DFT results

dipolar dissociation (DD) channel e⁻ + BBr2I → Br⁻ + [BBrI]⁺ + e⁻ (gas phase) / ωB97M-V//ωB97X-D3(BJ) (remark: not checked against measurements) / thermochemical threshold Eth(0 K) 7.84 eV
electron-impact cracking of HfCl3I gas to HfCl3⁺ + I + 2e⁻ / CCSD(T)//ωB97X-D3(BJ) (remark: not checked against measurements) / thermochemical threshold Eth(0 K) 11.45 eV
dissociative electron attachment to gas-phase TaCl5(C2H4) producing TaCl5⁻ and C2H4 / ωB97M-V//ωB97X-D3(BJ) (remark: not checked against measurements) / thermochemical threshold Eth(0 K) -2.42 eV
the gas-phase dissociative electron attachment e⁻ + CrOBr2 → CrOBr⁻ + Br / ωB97M-V//ωB97X-D3(BJ) (remark: not checked against measurements; unsure, as CCSD(T) disagrees) / thermochemical threshold Eth(0 K) 0.80 eV
the gas-phase dissociative ionization e⁻ + AlCl(OMe) → AlCl + OCH3⁺ (rearranged) + 2 e⁻ / r2SCAN-D4//ωB97X-D3(BJ) (remark: not checked against measurements) / thermochemical threshold Eth(0 K) 10.37 eV
gas-phase dissociative ionization e⁻ + Zr(MeCp)2Me(OMe) → Zr(MeCp)2Me⁺ + OCH3 + 2 e⁻ / ωB97M-V//ωB97X-D3(BJ) (remark: not checked against measurements) / thermochemical threshold Eth(0 K) 9.89 eV
gas-phase dissociative electron attachment e⁻ + Zr(MeCp)Me → Zr(MeCp) + CH3⁻ / r2SCAN-D4//ωB97X-D3(BJ) (remark: not checked against measurements; a ground state's spin is unsure) / thermochemical threshold Eth(0 K) 2.99 eV
electron-impact cracking of CHBrI2 gas to CHI2⁺ + Br + 2e⁻ / PBE0-D3(BJ)//ωB97X-D3(BJ) / thermochemical threshold Eth(0 K) 10.25 eV
gas-phase ion-pair formation e⁻ + InMe(SiMe3) → InMe⁻ + SiMe3⁺ + e⁻ / PBE0-D3(BJ)//ωB97X-D3(BJ) (remark: not checked against measurements) / thermochemical threshold Eth(0 K) 7.13 eV
gas-phase reaction e + InH2(NH3) → InH(NH3) + H⁺ + 2e / ωB97M-V//ωB97X-D3(BJ) (remark: not checked against measurements) / thermochemical threshold Eth(0 K) 15.12 eV
dissociative electron capture by gaseous CoOCl to give CoO⁻ and atomic chlorine / r2SCAN-D4//ωB97X-D3(BJ) (remark: not checked against measurements; a ground state's spin is unsure) / thermochemical threshold Eth(0 K) 2.67 eV
gas-phase ion-pair formation e⁻ + Ta(NtBu)(NMe2)2 → Ta(NMe2)2⁺ + NtBu⁻ + e⁻ / PBE0-D3(BJ)//ωB97X-D3(BJ) (remark: not checked against measurements; a ground state's spin is unsure) / thermochemical threshold Eth(0 K) 11.29 eV
dissociative electron capture by gaseous IrH(PF3)4 to give Ir(PF3)4⁻ and atomic hydrogen / r2SCAN-D4//ωB97X-D3(BJ) (remark: not checked against measurements) / thermochemical threshold Eth(0 K) -0.42 eV
the gas-phase dissociative ionization e⁻ + HfHF2 → HfHF⁺ + F + 2 e⁻ / PBE0-D3(BJ)//ωB97X-D3(BJ) (remark: not checked against measurements) / thermochemical threshold Eth(0 K) 14.09 eV
dipolar dissociation (DD) channel e⁻ + AlHI2 → H⁻ + [AlI2]⁺ + e⁻ (gas phase) / ωB97M-V//ωB97X-D3(BJ) (remark: not checked against measurements) / thermochemical threshold Eth(0 K) 9.81 eV
gas-phase dissociative electron attachment e⁻ + SiMe3(CH2tBu) → SiMe3 + CH2tBu⁻ / B2GP-PLYP-D3(BJ)//ωB97X-D3(BJ) (remark: not checked against measurements) / thermochemical threshold Eth(0 K) 3.66 eV
gas-phase dissociative ionization e⁻ + ZnMe(CH2Ph) → Zn(CH2Ph)⁺ + CH3 + 2 e⁻ / PBE0-D3(BJ)//ωB97X-D3(BJ) (remark: not checked against measurements) / thermochemical threshold Eth(0 K) 9.62 eV
dissociative electron attachment to gas-phase GaCl2(NH3) producing GaCl2⁻ and NH3 / PBE0-D3(BJ)//ωB97X-D3(BJ) (remark: not checked against measurements) / thermochemical threshold Eth(0 K) -2.04 eV
the gas-phase dissociative electron attachment e⁻ + TaO2I → TaO2 + I⁻ / ωB97M-V//ωB97X-D3(BJ) (remark: not checked against measurements) / thermochemical threshold Eth(0 K) 0.25 eV
the gas-phase dissociative ionization e⁻ + RhCp(CO)(OH2) → RhCp(CO) + H2O⁺ + 2 e⁻ / PBE0-D3(BJ)//ωB97X-D3(BJ) (remark: not checked against measurements; a ground state's spin is unsure) / thermochemical threshold Eth(0 K) 13.14 eV
gas-phase dissociative ionization e⁻ + ScH(NHMe)2 → ScH(NHMe) + NHMe⁺ (rearranged) + 2 e⁻ / r2SCAN-D4//ωB97X-D3(BJ) (remark: not checked against measurements) / thermochemical threshold Eth(0 K) 10.12 eV
dissociative electron capture by gaseous PbF3 to give PbF2 + F⁻ / r2SCAN-D4//ωB97X-D3(BJ) (remark: not checked against measurements) / thermochemical threshold Eth(0 K) -1.57 eV
electron-impact cracking of ZrH2Cl gas to ZrHCl⁺ + H + 2e⁻ / r2SCAN-D4//ωB97X-D3(BJ) (remark: not checked against measurements; a structure keeps a stray imaginary mode) / thermochemical threshold Eth(0 K) 10.10 eV
gas-phase dissociative electron attachment e⁻ + Se(tBu)Cl → SeCl⁻ + tBu / B2GP-PLYP-D3(BJ)//ωB97X-D3(BJ) (remark: not checked against measurements) / thermochemical threshold Eth(0 K) 0.15 eV
gas-phase dissociative ionization e⁻ + TeMeCl → TeMe + Cl⁺ + 2 e⁻ / CCSD(T)//ωB97X-D3(BJ) (remark: not checked against measurements) / thermochemical threshold Eth(0 K) 15.48 eV
gas-phase dissociative ionization e⁻ + ZnEt(tBu) → ZnEt + tBu⁺ + 2 e⁻ / B2GP-PLYP-D3(BJ)//ωB97X-D3(BJ) (remark: not checked against measurements) / thermochemical threshold Eth(0 K) 9.18 eV
gas-phase dissociative electron attachment e⁻ + Ti(NH2)3(NMe2) → Ti(NH2)2(NMe2) + NH2⁻ / r2SCAN-D4//ωB97X-D3(BJ) (remark: not checked against measurements) / thermochemical threshold Eth(0 K) 3.15 eV
TaI(g) + e⁻ → Ta⁻(g) + I(g) / ωB97M-V//ωB97X-D3(BJ) (remark: not checked against measurements; includes a large, rough spin-orbit shift; a ground state's spin is unsure; an atom's spin-orbit lowering may be too small) / thermochemical threshold Eth(0 K) 2.40 eV
gas-phase dissociative ionization e⁻ + SiMe2Ph → SiMe2⁺ + Ph + 2 e⁻ / PBE0-D3(BJ)//ωB97X-D3(BJ) (remark: not checked against measurements) / thermochemical threshold Eth(0 K) 10.88 eV
electron-induced fragmentation of a free Al(OAc) molecule into a singly charged aluminum cation, neutral OAc and 2 outgoing electrons / PBE0-D3(BJ)//ωB97X-D3(BJ) (remark: not checked against measurements) / thermochemical threshold Eth(0 K) 11.20 eV
the gas-phase dissociative electron attachment e⁻ + IrMeF → IrF⁻ + CH3 / ωB97M-V//ωB97X-D3(BJ) (remark: not checked against measurements; a ground state's spin is unsure) / thermochemical threshold Eth(0 K) 1.14 eV
ion-pair dissociation of gaseous In(CF3) into In⁺ and CF3⁻ by electron impact / r2SCAN-D4//ωB97X-D3(BJ) (remark: not checked against measurements) / thermochemical threshold Eth(0 K) 6.66 eV